First-principles data

- hexagonal BiSnAu2 in #187, Si replacing Bi (Si_Bi), sublattice concentration 1/8: BEEF-vdW density of states within about 0.4 eV of the Fermi level 0.409 states/eV per atom
- triclinic Y6Ge2SbSe3 in #2, neutral Ge vacancy defect (v_Ge), supercell of 36 atoms: DFT-LDA density of states within about 0.4 eV of the Fermi level 0.315 states/eV per atom